Relaxed structures from a DFT study of these cases:
- an O vacancy with added NH near the interface of amorphous SiO2 on amorphous InGaZnO4
- an O vacancy near the interface of amorphous SiO2 on amorphous InGaZnO4

They can include metastable forms and reference structures, such as a clean host or a free molecule. Learned potentials proposed many of the starting structures, and made any amorphous part.

A periodic cell (Ga20HIn20NO149Si35Zn20, charge +1, net moment 1 μB), relaxed in HSE06:
246
Lattice="11 0 0 0 11 0 0 0 26.3236" pbc="T T T"
O 6.878 4.565 0.005
O 4.748 10.325 0.04
Si 9.319 10.097 0.089
O 7.628 9.981 0.178
O 9.762 0.565 0.418
O 6.716 1.911 0.42
O 1.565 7.503 0.522
Zn 8.842 2.165 0.577
O 4.648 3.778 0.565
Zn 0.442 5.822 0.573
Ga 6.275 0.169 0.71
O 2.163 2.514 0.718
O 2.118 10.451 0.816
In 5.398 5.82 0.904
O 9.537 6.06 1
O 6.657 7.474 1.117
O 10.005 9.062 1.166
In 8.627 7.62 1.87
Ga 0.935 8.752 1.895
Zn 3.009 3.887 1.954
In 1.897 1.025 2.187
O 9.065 3.22 2.18
O 1.061 4.75 2.187
O 6.048 10.807 2.478
O 4.322 5.441 2.67
Zn 4.606 9.416 2.695
O 2.72 8.49 2.84
Ga 10.698 3.625 2.852
O 10.99 7.515 3.094
O 0.742 10.278 3.131
O 6.008 2.867 3.195
O 0.47 2.04 3.344
O 3.505 10.965 3.34
O 3.144 2.559 3.432
Zn 7.867 2.497 3.467
Zn 3.672 7.022 3.744
O 8.177 8.563 3.664
Ga 5.547 4.537 3.782
Zn 7.41 10.316 3.834
O 7.005 5.647 3.937
Zn 0.824 5.928 3.869
In 5.025 1.237 3.996
O 8.565 0.843 4.243
Ga 2.244 9.87 4.151
O 5.14 8.259 4.254
O 10.352 4.558 4.479
In 10.644 0.621 4.646
Zn 6.844 7.438 4.839
In 9.976 8.184 4.779
O 2.418 6.18 4.957
Ga 2.535 2.232 5.149
O 6.174 10.942 5.261
O 1.739 0.582 5.402
O 4.749 4.598 5.445
In 8.406 4.966 5.35
O 7.312 3.173 5.595
O 2.627 9.051 5.714
O 10.539 9.856 5.752
O 4.235 1.916 5.9
O 8.616 6.977 5.855
Zn 5.062 9.38 5.944
O 0.216 7.04 6.134
O 1.847 3.594 6.234
In 7.922 1.228 6.347
O 10.123 1.864 6.303
Zn 10.859 3.661 6.264
Ga 3.138 4.984 6.28
Ga 1.933 7.545 6.507
Ga 5.642 3.525 6.699
O 6.195 7.978 6.928
In 1.966 10.512 7.249
O 9.443 4.783 7.262
O 3.146 6.442 7.433
Ga 9.996 6.632 7.484
O 8.129 10.481 7.484
Ga 4.465 1.003 7.628
O 6.096 1.859 7.587
Zn 10 9.825 7.619
O 4.233 10.179 7.553
O 6.537 4.917 7.658
O 3.965 3.94 7.913
Ga 7.499 8.795 7.928
Zn 5.299 6.622 8.078
O 2.719 1.292 8.203
O 1.592 8.634 8.186
Zn 10.378 1.683 8.318
O 9.199 8.096 8.329
O 8.472 2.216 8.388
Ga 2.406 3.055 8.517
Ga 7.974 4.03 8.507
O 0.293 10.976 8.466
O 0.575 3.262 8.817
O 0.342 6.169 8.793
Ga 6.777 1.551 9.347
In 2.219 7.033 9.424
O 4.327 7.656 9.506
O 6.841 9.088 9.646
O 5.014 0.729 9.665
Ga 10.766 4.694 9.686
In 4.742 9.635 9.674
Zn 4.896 4.17 9.822
O 6.681 3.322 9.943
O 8.916 4.871 9.885
Zn 0.913 9.708 10.026
O 3.2 3.08 10.291
O 6.008 5.842 10.457
O 3.247 5.697 10.672
H 9.133 7.404 10.655
O 7.581 0.783 10.789
O 2.864 10.158 10.758
In 8.28 9.896 10.882
O 10.275 10.4 10.874
In 3.225 1.161 11.013
Ga 7.665 5.541 11.13
O 1.355 8.056 11.176
Ga 4.657 6.737 11.324
O 0.474 4.983 11.379
O 9.74 2.482 11.474
N 8.682 7.123 11.536
Zn 2.32 4.253 11.555
Ga 10.62 0.919 11.908
In 7.713 2.553 11.886
O 1.323 1.612 11.996
O 4.758 8.472 12.073
O 5.686 2.439 12.373
Zn 10.46 3.856 12.636
O 7.605 4.522 12.632
In 0.435 6.827 12.578
In 2.754 9.028 12.732
O 7.608 9.479 12.797
O 3.61 1.05 13.107
O 4.598 5.652 13.095
O 9.932 0.025 13.446
O 2.441 4.188 13.495
O 2.312 6.895 13.495
Zn 8.537 7.867 13.467
Ga 5.785 9.153 13.533
Si 5.118 1.478 13.573
O 10.409 8.355 13.633
O 5.964 0.087 13.688
O 10.201 5.535 13.672
O 1.365 10.114 13.784
Zn 7.927 0.133 13.949
Si 3.187 5.591 13.948
In 1.925 2.07 14.018
In 5.958 4.168 13.953
O 8.233 2.053 14.066
O 10.862 2.681 14.13
Si 10.833 9.841 14.149
O 6.735 7.733 14.374
O 4.123 9.202 14.527
O 5.117 2.484 14.809
Si 9.496 2.521 14.998
Si 9.774 5.441 15.242
O 6.407 5.296 15.53
O 3.487 5.6 15.525
O 8.695 6.636 15.489
O 9.123 4.001 15.555
Si 7.048 6.724 15.633
O 10.341 9.945 15.705
O 2.121 2.007 15.984
O 0.089 5.654 16.133
Si 4.082 9.677 16.095
O 9.796 1.501 16.208
O 5.41 10.572 16.299
O 7.915 10.787 16.429
O 2.772 10.514 16.488
Si 9.532 10.972 16.657
O 6.654 7.425 17.024
Si 2.487 0.985 17.145
O 4.431 3.722 17.105
Si 3.631 5.098 17.061
O 4.227 8.444 17.11
Si 6.535 0.175 17.26
O 6.329 1.767 17.426
Si 0.609 5.499 17.649
O 2.126 4.948 17.653
Si 5.282 7.498 17.883
O 3.799 1.396 18.017
Si 4.978 2.5 17.979
O 4.496 6.103 17.99
O 1.279 0.884 18.208
O 9.933 10.734 18.186
O 0.573 6.99 18.28
O 10.615 4.531 18.484
O 6.522 10.508 18.728
Si 10.934 0.688 19.048
O 10.104 2.056 19.265
O 5.773 8.071 19.321
O 5.358 3.054 19.454
O 2.604 8.103 19.595
Si 1.162 7.378 19.721
Si 10.357 3.563 19.754
Si 5.893 9.595 19.9
O 4.36 9.95 20.3
O 0.28 0.022 20.464
O 3.128 3.997 20.454
O 0.178 8.392 20.501
O 1.354 6.02 20.559
O 0.661 3.512 20.691
Si 4.706 3.833 20.694
O 9.117 4.087 20.674
Si 3.344 8.824 20.848
O 5.272 5.342 20.878
Si 1.78 4.571 21.099
Si 0.625 9.717 21.332
O 6.733 9.779 21.254
O 4.061 7.658 21.726
O 2.199 9.587 21.694
O 4.958 3 22.051
Si 5.018 6.403 22.069
Si 8.823 3.966 22.259
O 6.477 6.963 22.427
O 7.54 3.039 22.529
O 1.919 4.731 22.693
O 10.85 9.802 22.724
O 8.903 8.043 22.839
Si 6.774 10.371 22.777
O 6.095 0.833 22.884
Si 6.119 2.429 23.006
O 10.153 3.431 23
O 8.546 5.418 22.974
O 8.356 10.609 23.078
Si 7.863 6.879 23.203
O 4.367 5.576 23.329
Si 9.446 9.474 23.402
O 6.117 9.375 23.841
Si 2.921 5.069 23.895
O 5.793 2.89 24.528
Si 10.56 3.465 24.569
O 2.368 6.349 24.737
O 0.726 2.381 24.828
O 2.967 3.705 24.786
O 7.593 6.911 24.814
O 9.691 9.426 24.989
O 2.969 0.931 25.115
O 2.828 9.098 25.076
O 10.882 4.955 25.167
O 9.129 3.201 25.323
Si 2.238 2.38 25.421
In 8.702 5.283 25.646
In 6.208 8.453 25.618
Si 2.758 7.589 25.705
Si 3.15 10.49 25.887
Si 5.952 3.227 26.096
O 4.314 7.3 26.179

A periodic cell (Ga20HIn20NO149Si35Zn20, charge +1, net moment 1 μB), relaxed in HSE06:
246
Lattice="11 0 0 0 11 0 0 0 26.3236" pbc="T T T"
O 6.856 4.546 0.017
Si 9.303 10.068 0.095
O 4.732 10.301 0.053
O 7.61 9.95 0.17
O 9.74 0.536 0.433
O 6.694 1.885 0.406
O 1.547 7.475 0.532
Zn 8.829 2.139 0.561
O 4.629 3.751 0.581
Zn 0.415 5.799 0.592
Ga 6.265 0.142 0.718
O 2.153 2.462 0.735
O 2.109 10.407 0.823
In 5.378 5.796 0.924
O 9.507 6.041 1.006
O 6.606 7.472 1.135
O 9.982 9.033 1.173
In 8.582 7.605 1.851
Ga 0.947 8.719 1.904
Zn 3.01 3.841 1.961
In 1.915 0.973 2.207
O 9.079 3.19 2.168
O 1.063 4.702 2.177
O 6.061 10.766 2.488
O 4.323 5.394 2.691
Zn 4.625 9.365 2.717
O 2.747 8.445 2.85
Ga 10.716 3.565 2.853
O 0.027 7.465 3.092
O 0.768 10.235 3.131
O 6.016 2.81 3.201
O 0.479 1.983 3.352
Zn 7.872 2.419 3.408
O 3.519 10.916 3.362
O 3.156 2.521 3.452
O 8.176 8.51 3.671
Ga 5.551 4.479 3.794
Zn 3.687 6.979 3.77
O 7.015 5.587 3.915
Zn 0.854 5.872 3.854
Zn 7.423 10.267 3.854
In 5.045 1.18 4.018
O 8.574 0.802 4.225
Ga 2.255 9.812 4.17
O 5.161 8.208 4.284
O 10.387 4.498 4.481
In 10.651 0.567 4.654
In 9.976 8.103 4.759
Zn 6.851 7.365 4.855
O 2.431 6.121 4.96
Ga 2.568 2.173 5.168
In 8.43 4.881 5.3
O 6.192 10.889 5.283
O 1.765 0.53 5.417
O 4.774 4.567 5.466
O 7.293 3.141 5.615
O 2.663 8.971 5.726
O 10.626 9.763 5.688
O 8.614 6.889 5.83
O 4.269 1.859 5.921
Zn 5.086 9.308 5.98
O 0.18 6.947 6.149
In 7.912 1.223 6.341
O 10.1 1.845 6.278
O 1.877 3.509 6.293
Zn 10.881 3.629 6.298
Ga 3.157 4.938 6.292
Ga 1.876 7.496 6.516
Ga 5.673 3.51 6.745
O 6.275 7.951 6.96
O 9.42 4.712 7.244
In 2.091 10.467 7.251
Ga 9.914 6.54 7.448
O 8.291 10.476 7.36
O 2.865 6.284 7.495
Zn 10.133 9.746 7.563
O 4.298 10.165 7.582
Ga 4.556 0.987 7.654
O 6.172 1.838 7.658
O 6.591 4.894 7.712
O 4.013 3.873 7.889
Ga 7.567 8.88 7.862
O 1.609 8.596 8.189
O 2.815 1.245 8.279
Zn 10.389 1.603 8.255
O 9.228 8.075 8.266
Zn 5.781 6.641 8.397
O 0.385 10.965 8.368
O 8.518 2.176 8.5
Ga 2.402 3.019 8.454
Ga 8.009 4.004 8.562
O 0.571 3.225 8.779
O 0.199 6.175 8.969
In 2.362 6.984 9.409
Ga 6.893 1.471 9.516
O 4.401 7.678 9.468
H 10.742 6.749 9.597
O 6.913 9.258 9.554
In 4.824 9.638 9.737
O 5.128 0.713 9.753
Zn 4.888 4.102 9.762
O 6.676 3.315 9.936
O 8.945 4.878 9.934
Zn 1.001 9.695 9.947
Ga 10.65 4.116 10.131
O 3.166 3.071 10.246
O 6.34 6.21 10.392
O 3.589 5.6 10.546
O 10.35 10.408 10.706
O 2.906 10.143 10.761
In 3.228 1.156 10.922
In 8.501 9.489 10.86
O 7.814 0.787 11.029
O 1.453 8.031 11.058
O 9.903 2.677 11.175
Ga 7.975 5.947 11.174
Ga 4.839 6.788 11.307
N 9.185 7.411 11.313
O 0.637 4.98 11.421
Zn 2.534 4.339 11.538
Ga 10.576 1.002 11.616
In 7.867 2.913 11.767
O 1.318 1.508 11.899
O 4.806 8.53 12.058
O 5.793 2.591 12.335
In 0.149 6.989 12.29
O 7.588 4.829 12.579
In 2.748 9.001 12.697
O 7.594 9.379 12.762
O 3.674 1.156 12.996
Zn 7.878 0.35 13.129
O 4.567 5.82 13.091
O 9.94 0.155 13.213
Zn 0.415 4.158 13.228
O 2.201 7.047 13.428
Si 5.172 1.6 13.495
O 2.395 4.394 13.472
Ga 5.77 9.268 13.546
O 5.978 0.175 13.57
O 10.389 8.508 13.589
O 10.304 5.678 13.72
O 8.271 2.183 13.799
O 1.341 10.272 13.794
In 5.951 4.28 13.869
Si 3.127 5.8 13.927
In 1.802 1.433 13.963
Zn 8.533 8.211 13.998
Si 10.757 10.011 14.042
O 10.916 2.601 14.124
O 4.056 9.331 14.487
O 6.646 7.991 14.658
O 5.177 2.571 14.754
Si 9.452 2.571 14.846
Si 9.73 5.522 15.218
O 9.089 4.061 15.396
O 6.322 5.39 15.481
O 3.404 5.779 15.515
O 8.623 6.711 15.46
O 10.164 10.093 15.553
Si 6.96 6.792 15.727
O 2.153 1.921 15.849
O 9.577 1.586 16.113
Si 4.058 9.73 16.083
O 10.972 5.7 16.202
O 5.33 10.698 16.267
Si 9.399 0.065 16.612
O 2.726 10.488 16.574
O 7.822 10.757 16.622
O 4.384 3.815 17.028
Si 3.553 5.177 17.023
O 4.303 8.463 17.03
Si 2.478 1.019 17.122
O 6.671 7.301 17.22
Si 6.432 0.251 17.296
O 6.294 1.857 17.411
O 2.055 4.944 17.608
Si 0.546 5.507 17.686
Si 4.941 2.607 17.922
Si 5.233 7.512 17.943
O 3.776 1.487 17.972
O 4.364 6.162 18.023
O 10 10.788 18.07
O 1.267 1.055 18.18
O 0.54 6.99 18.329
O 10.568 4.528 18.52
O 6.287 10.617 18.776
Si 10.936 0.727 18.999
O 10.048 2.048 19.287
O 5.308 3.167 19.399
O 5.642 8.141 19.377
O 2.543 8.11 19.673
Si 10.309 3.552 19.782
Si 1.105 7.372 19.779
Si 5.758 9.664 19.955
O 4.242 9.991 20.428
O 0.311 10.998 20.375
O 3.077 4.007 20.462
O 0.098 8.378 20.54
O 1.288 6.011 20.613
O 0.618 3.493 20.712
Si 4.662 3.879 20.675
O 9.072 4.084 20.699
O 5.201 5.394 20.882
Si 3.258 8.827 20.946
Si 1.731 4.556 21.127
Si 0.546 9.729 21.328
O 6.658 9.818 21.276
O 3.994 7.667 21.815
O 2.09 9.555 21.788
O 4.952 3.025 22.014
Si 4.965 6.412 22.11
Si 8.79 3.959 22.285
O 6.431 6.958 22.463
O 7.517 3.019 22.557
O 1.885 4.69 22.721
O 10.709 9.909 22.67
O 8.849 8.052 22.849
Si 6.67 10.377 22.813
O 6.001 0.844 22.909
Si 6.074 2.44 23.006
O 10.13 3.429 23.011
O 8.508 5.412 23.002
Si 7.824 6.876 23.226
O 8.239 10.606 23.168
O 4.335 5.546 23.355
Si 9.368 9.492 23.414
Si 2.89 5.035 23.918
O 5.995 9.367 23.853
O 5.747 2.908 24.527
Si 10.539 3.449 24.579
O 0.698 2.359 24.847
O 2.939 3.672 24.809
O 2.332 6.318 24.75
O 7.566 6.913 24.838
O 9.689 9.415 24.988
O 2.94 0.895 25.119
O 2.814 9.064 25.08
O 10.858 4.936 25.183
O 9.1 3.185 25.32
Si 2.212 2.343 25.437
In 8.677 5.267 25.65
In 6.153 8.439 25.624
Si 2.735 7.557 25.712
Si 3.135 10.456 25.891
Si 5.928 3.21 26.099
O 4.288 7.261 26.183

A periodic cell (Ga20HIn20NO149Si35Zn20), relaxed in HSE06:
246
Lattice="11 0 0 0 11 0 0 0 26.3236" pbc="T T T"
Si 9.315 10.08 0.093
O 7.625 9.968 0.178
O 9.759 0.55 0.41
O 6.716 1.896 0.411
O 1.551 7.495 0.521
Zn 8.841 2.15 0.585
O 4.649 3.763 0.553
Zn 0.434 5.804 0.587
Ga 6.273 0.157 0.714
O 2.166 2.506 0.712
O 2.152 10.463 0.806
In 5.392 5.8 0.912
O 9.528 6.047 0.991
O 6.649 7.454 1.11
O 9.995 9.042 1.166
In 8.616 7.6 1.872
Ga 0.916 8.712 1.921
Zn 2.987 3.876 1.967
In 1.892 1.009 2.187
O 9.038 3.216 2.178
O 1.037 4.729 2.189
O 6.029 10.775 2.472
O 4.302 5.411 2.664
Zn 4.591 9.386 2.732
O 2.7 8.464 2.846
Ga 10.674 3.605 2.861
O 10.956 7.481 3.094
O 0.732 10.254 3.109
O 5.975 2.836 3.183
O 0.429 2.003 3.31
O 3.492 10.934 3.349
O 3.107 2.528 3.42
Zn 7.839 2.493 3.468
O 8.154 8.554 3.647
Ga 5.528 4.506 3.788
Zn 3.643 6.99 3.754
O 6.991 5.61 3.915
Zn 0.786 5.897 3.898
Zn 7.389 10.299 3.85
In 5.014 1.201 4.004
O 8.536 0.834 4.236
Ga 2.215 9.856 4.163
O 5.122 8.212 4.27
O 10.333 4.525 4.49
In 10.616 0.61 4.643
Zn 6.822 7.4 4.842
In 9.934 8.161 4.779
O 2.394 6.144 4.944
Ga 2.521 2.203 5.149
O 6.142 10.892 5.264
O 1.714 0.552 5.381
O 4.727 4.581 5.445
In 8.387 4.95 5.364
O 7.279 3.165 5.579
O 2.604 9.01 5.712
O 10.562 9.827 5.719
O 8.561 6.965 5.824
O 4.219 1.884 5.877
Zn 5.039 9.314 5.976
O 0.162 7.01 6.119
O 1.832 3.563 6.223
O 10.09 1.852 6.299
Zn 10.844 3.648 6.321
Ga 3.117 4.971 6.291
In 7.907 1.249 6.354
Ga 1.869 7.524 6.521
Ga 5.617 3.53 6.719
O 6.205 7.955 6.975
In 1.951 10.48 7.244
O 9.421 4.786 7.266
O 8.18 10.486 7.41
O 2.959 6.371 7.459
Ga 9.999 6.61 7.522
Ga 4.449 0.981 7.607
O 6.076 1.846 7.578
O 6.565 4.915 7.648
Zn 10.032 9.794 7.593
O 4.216 10.158 7.553
O 3.951 3.888 7.884
Ga 7.508 8.85 7.892
O 2.693 1.264 8.132
O 1.557 8.618 8.185
Zn 10.326 1.648 8.33
O 9.188 8.1 8.293
O 8.433 2.216 8.405
Zn 5.679 6.625 8.388
Ga 2.36 3.011 8.465
O 0.278 10.969 8.459
Ga 7.944 4.022 8.557
O 0.529 3.247 8.73
O 0.327 6.155 8.818
Ga 6.703 1.563 9.377
In 2.268 6.975 9.411
O 4.337 7.649 9.502
O 6.821 9.187 9.586
O 4.968 0.737 9.661
Ga 10.769 4.656 9.69
In 4.707 9.637 9.682
Zn 4.785 4.122 9.805
O 6.572 3.354 9.912
O 8.93 4.789 9.916
Zn 0.905 9.664 10.018
O 3.097 3.011 10.245
O 6.284 6.134 10.411
O 3.483 5.566 10.573
H 9.254 7.615 10.675
O 2.841 10.14 10.749
O 7.584 0.837 10.794
In 8.268 9.916 10.853
O 10.275 10.39 10.877
In 3.164 1.13 11.041
O 1.402 8.003 11.109
Ga 7.917 5.768 11.195
O 0.55 4.918 11.34
Ga 4.781 6.743 11.311
O 9.764 2.481 11.495
Zn 2.38 4.27 11.538
N 9.11 7.161 11.576
In 7.736 2.669 11.835
Ga 10.608 0.896 11.933
O 1.303 1.585 12.036
O 4.752 8.49 12.069
O 5.723 2.491 12.37
In 0.166 6.865 12.386
O 7.582 4.621 12.586
Zn 10.566 3.827 12.654
In 2.706 8.905 12.738
O 7.559 9.572 12.755
O 3.627 1.128 13.105
O 4.58 5.719 13.073
Zn 8.54 7.973 13.333
O 2.203 6.849 13.402
O 9.941 0.017 13.477
O 2.489 4.164 13.47
Ga 5.776 9.203 13.525
Si 5.137 1.546 13.573
O 5.944 0.142 13.73
O 10.251 5.466 13.694
O 10.413 8.361 13.748
O 1.384 10.103 13.776
Zn 7.923 0.2 13.869
In 5.965 4.244 13.918
Si 3.142 5.619 13.906
In 1.938 2.078 14.036
O 8.251 2.099 14.048
O 10.882 2.664 14.177
Si 10.858 9.844 14.195
O 6.794 7.799 14.344
O 4.124 9.195 14.533
O 5.134 2.563 14.799
Si 9.495 2.542 15.016
Si 9.791 5.444 15.24
O 6.379 5.378 15.501
O 3.45 5.63 15.491
O 8.717 6.631 15.513
O 9.127 4.012 15.59
Si 7.085 6.779 15.601
O 10.412 10.009 15.761
O 2.126 2.029 16.007
O 0.101 5.656 16.147
Si 4.081 9.688 16.092
O 9.755 1.532 16.246
O 5.41 10.577 16.314
O 2.776 10.533 16.491
O 7.924 10.775 16.468
Si 9.535 10.996 16.683
Si 3.638 5.124 17.022
O 6.664 7.49 16.988
O 4.428 3.74 17.084
O 4.21 8.463 17.122
Si 2.492 0.999 17.155
Si 6.54 0.183 17.263
O 6.331 1.778 17.413
Si 0.624 5.511 17.65
O 2.149 4.981 17.661
O 4.527 6.115 17.948
Si 5.297 7.52 17.852
O 3.805 1.415 18.025
Si 4.982 2.521 17.954
O 1.291 0.892 18.23
O 9.93 10.754 18.219
O 0.575 7 18.294
O 10.643 4.54 18.502
O 6.511 10.54 18.745
Si 10.944 0.698 19.067
O 10.116 2.066 19.293
O 5.78 8.08 19.304
O 5.367 3.079 19.432
O 2.611 8.109 19.606
Si 1.169 7.384 19.729
Si 10.371 3.575 19.765
Si 5.898 9.597 19.896
O 4.37 9.95 20.32
O 0.296 0.032 20.485
O 3.135 3.999 20.457
O 0.187 8.399 20.513
O 1.365 6.029 20.572
O 0.67 3.519 20.712
Si 4.715 3.835 20.68
O 9.129 4.104 20.683
O 5.276 5.345 20.878
Si 3.352 8.824 20.859
Si 1.791 4.579 21.104
O 6.746 9.764 21.25
Si 0.636 9.722 21.345
O 4.068 7.654 21.736
O 2.209 9.585 21.711
O 4.974 2.991 22.031
Si 5.026 6.4 22.073
Si 8.831 3.963 22.265
O 6.488 6.955 22.423
O 7.55 3.029 22.524
O 1.931 4.736 22.698
O 10.859 9.799 22.737
O 8.914 8.032 22.838
Si 6.783 10.357 22.771
O 6.104 0.821 22.872
Si 6.127 2.418 22.995
O 10.158 3.423 23.005
O 8.547 5.408 22.993
O 8.364 10.6 23.075
Si 7.868 6.876 23.21
O 4.379 5.573 23.336
Si 9.452 9.464 23.405
O 6.131 9.357 23.833
Si 2.93 5.07 23.901
O 5.798 2.875 24.516
Si 10.566 3.454 24.573
O 2.372 6.349 24.738
O 0.736 2.373 24.821
O 2.973 3.703 24.784
O 7.594 6.912 24.817
O 9.689 9.41 24.991
O 2.982 0.932 25.095
O 2.828 9.092 25.073
O 10.887 4.945 25.168
O 9.137 3.185 25.328
Si 2.247 2.375 25.418
In 8.699 5.27 25.64
In 6.195 8.449 25.623
Si 2.752 7.588 25.713
Si 3.165 10.491 25.872
Si 5.953 3.214 26.087
O 4.305 7.294 26.192
O 6.875 4.554 26.313
O 4.77 10.318 26.316

A periodic cell (Ga20HIn20NO149Si35Zn20), relaxed in HSE06:
246
Lattice="11 0 0 0 11 0 0 0 26.3236" pbc="T T T"
O 6.87 4.549 0.005
O 4.759 10.316 0.015
Si 9.308 10.07 0.086
O 7.616 9.958 0.161
O 9.745 0.544 0.388
O 6.709 1.891 0.402
O 1.556 7.487 0.524
Zn 8.841 2.148 0.585
O 4.64 3.757 0.56
Zn 0.428 5.801 0.603
Ga 6.277 0.151 0.717
O 2.171 2.487 0.726
O 2.14 10.441 0.814
In 5.391 5.798 0.917
O 9.52 6.048 0.995
O 6.635 7.462 1.121
O 9.987 9.046 1.17
In 8.608 7.604 1.868
Ga 0.954 8.712 1.921
Zn 3.007 3.861 1.979
In 1.928 0.993 2.206
O 9.068 3.201 2.184
O 1.06 4.716 2.188
O 6.072 10.764 2.479
O 4.338 5.393 2.679
Zn 4.644 9.368 2.741
O 2.75 8.452 2.844
Ga 10.709 3.582 2.864
O 0.007 7.468 3.081
O 0.776 10.239 3.123
O 6.017 2.815 3.19
O 0.459 1.981 3.317
O 3.535 10.926 3.348
O 3.148 2.522 3.447
Zn 7.88 2.457 3.473
O 8.182 8.527 3.666
Ga 5.569 4.486 3.795
Zn 3.691 6.98 3.76
O 7.033 5.587 3.931
Zn 0.827 5.885 3.905
Zn 7.43 10.279 3.863
In 5.059 1.183 4.021
O 8.582 0.809 4.244
Ga 2.265 9.837 4.165
O 5.172 8.194 4.275
O 10.383 4.497 4.497
In 10.663 0.594 4.664
In 9.98 8.14 4.763
O 2.448 6.116 4.939
Zn 6.865 7.369 4.872
Ga 2.596 2.19 5.183
O 6.179 10.869 5.272
O 1.778 0.547 5.402
In 8.431 4.902 5.364
O 4.785 4.555 5.459
O 7.319 3.127 5.593
O 2.691 8.995 5.709
O 10.635 9.795 5.7
O 8.635 6.914 5.823
O 4.296 1.871 5.921
Zn 5.076 9.295 5.987
O 0.226 6.98 6.085
O 10.121 1.841 6.309
O 1.896 3.54 6.267
Zn 10.901 3.626 6.322
Ga 3.18 4.963 6.294
In 7.943 1.224 6.369
Ga 1.921 7.515 6.511
Ga 5.664 3.485 6.741
O 6.265 7.93 6.965
O 9.466 4.734 7.269
In 2.067 10.472 7.252
O 8.261 10.456 7.366
O 3.02 6.367 7.452
Ga 10.03 6.577 7.465
O 6.179 1.817 7.643
Zn 10.116 9.773 7.578
O 4.29 10.147 7.587
Ga 4.557 0.965 7.679
O 6.612 4.872 7.674
O 4.02 3.883 7.9
Ga 7.561 8.847 7.885
O 2.797 1.251 8.207
O 9.248 8.083 8.238
O 1.602 8.603 8.159
Zn 10.398 1.623 8.328
Zn 5.706 6.615 8.38
O 0.373 10.966 8.406
O 8.514 2.155 8.503
Ga 2.421 3.012 8.46
Ga 7.986 3.975 8.583
O 0.587 3.231 8.747
O 0.352 6.139 8.788
In 2.293 6.968 9.394
Ga 6.867 1.432 9.502
O 4.362 7.656 9.501
O 6.894 9.216 9.572
O 5.091 0.707 9.722
Ga 10.789 4.641 9.675
In 4.794 9.621 9.747
Zn 4.86 4.097 9.816
O 6.649 3.281 9.928
O 8.946 4.843 9.915
Zn 0.977 9.69 9.989
H 9.517 7.33 10.219
O 3.154 3.035 10.251
O 6.282 6.128 10.389
O 3.502 5.57 10.557
O 2.892 10.151 10.755
O 10.346 10.428 10.777
In 8.463 9.525 10.922
O 7.733 0.721 11.018
In 3.178 1.144 11.003
Ga 7.959 5.938 11.15
O 1.438 8.031 11.081
N 9.182 7.404 11.185
O 0.566 4.997 11.318
Ga 4.779 6.75 11.299
O 9.82 2.612 11.404
Zn 2.392 4.295 11.522
Ga 10.597 0.971 11.766
In 7.795 2.832 11.771
O 1.304 1.631 11.973
O 4.771 8.491 12.075
In 0.093 6.967 12.281
O 5.769 2.582 12.355
O 7.598 4.792 12.55
Zn 10.633 3.899 12.644
In 2.703 8.927 12.729
O 7.569 9.396 12.817
O 3.639 1.216 13.059
O 4.553 5.751 13.077
O 9.936 0.107 13.324
Zn 7.885 0.325 13.276
O 2.171 6.895 13.393
Si 5.157 1.597 13.527
O 2.45 4.204 13.459
Ga 5.751 9.236 13.549
O 5.941 0.166 13.579
O 10.207 5.579 13.637
O 10.382 8.456 13.656
O 1.372 10.174 13.738
O 8.238 2.16 13.901
In 5.965 4.278 13.864
Si 3.102 5.66 13.898
In 1.917 2.084 13.983
Zn 8.533 8.184 13.986
Si 10.829 9.959 14.09
O 10.868 2.729 14.16
O 4.07 9.273 14.507
O 6.648 7.929 14.634
O 5.173 2.578 14.778
Si 9.439 2.571 14.922
Si 9.739 5.473 15.177
O 9.048 4.052 15.482
O 6.327 5.355 15.502
O 3.398 5.671 15.489
O 8.641 6.675 15.463
O 10.283 10.065 15.63
Si 6.983 6.754 15.72
O 2.126 1.989 15.948
O 0.006 5.681 16.136
Si 4.069 9.721 16.081
O 9.64 1.57 16.167
O 5.363 10.667 16.26
Si 9.459 0.036 16.629
O 2.748 10.504 16.554
O 7.87 10.744 16.578
Si 3.561 5.135 17.013
Si 2.485 1.01 17.141
O 4.396 3.777 17.067
O 4.301 8.472 17.061
O 6.68 7.293 17.204
Si 6.478 0.216 17.272
O 6.319 1.819 17.419
O 2.061 4.93 17.61
Si 0.554 5.504 17.632
Si 4.963 2.561 17.938
Si 5.242 7.495 17.927
O 3.799 1.445 17.997
O 4.373 6.144 17.992
O 9.983 10.775 18.124
O 1.294 0.982 18.229
O 0.554 6.99 18.28
O 10.567 4.546 18.491
O 6.356 10.565 18.75
Si 10.938 0.718 19.025
O 10.075 2.063 19.276
O 5.337 3.12 19.417
O 5.664 8.103 19.373
O 2.566 8.121 19.617
Si 1.129 7.38 19.723
Si 10.324 3.571 19.756
Si 5.799 9.633 19.929
O 0.275 0.018 20.431
O 4.282 9.982 20.39
O 3.099 3.995 20.46
O 0.127 8.385 20.494
O 1.332 6.028 20.569
O 0.631 3.523 20.69
Si 4.683 3.854 20.675
O 9.09 4.091 20.688
O 5.227 5.37 20.869
Si 3.285 8.823 20.895
Si 1.754 4.575 21.102
Si 0.567 9.716 21.32
O 6.687 9.799 21.258
O 2.124 9.557 21.741
O 4.007 7.655 21.767
O 4.965 3.01 22.021
Si 4.98 6.406 22.081
Si 8.806 3.954 22.273
O 6.444 6.955 22.435
O 7.537 3.007 22.537
O 1.894 4.725 22.697
O 10.767 9.833 22.693
O 8.864 8.032 22.834
Si 6.714 10.363 22.791
O 6.041 0.829 22.899
Si 6.099 2.426 23.001
O 10.143 3.429 23.009
O 8.511 5.402 22.991
O 8.29 10.594 23.121
Si 7.829 6.867 23.212
O 4.346 5.556 23.333
Si 9.395 9.464 23.406
O 6.051 9.352 23.836
Si 2.898 5.057 23.9
O 5.774 2.899 24.518
Si 10.552 3.454 24.579
O 2.35 6.343 24.734
O 0.717 2.369 24.839
O 2.947 3.693 24.787
O 7.567 6.905 24.822
O 9.681 9.393 24.984
O 2.963 0.919 25.104
O 2.828 9.082 25.076
O 10.875 4.943 25.176
O 9.12 3.188 25.328
Si 2.231 2.363 25.431
In 8.69 5.272 25.646
In 6.173 8.447 25.626
Si 2.747 7.575 25.708
Si 3.157 10.479 25.881
Si 5.943 3.212 26.092
O 4.3 7.274 26.18
